First-principles data

compound	symmetry	case	functional	result
L12 Pt3Al	-	(311) surface, 7.0 Å slab	r2SCAN+rVV10	density of states within about 0.2 eV of the Fermi energy 0.635 states/eV per atom
Cs2SnBr2Cl2I2	Fmmm	-	DFT-LDA	calculated band gap 1.0 eV
Sc5Ru4Rh	P4/mmm	(110) surface, 6.7 Å film	DFT (PBEsol)	density of states within about 0.2 eV of the Fermi energy 1.046 states/eV per atom
Y2Sb	I4/mmm	(100) surface, 4.4 Å slab	HISS+SOC	calculated band gap 0.0 eV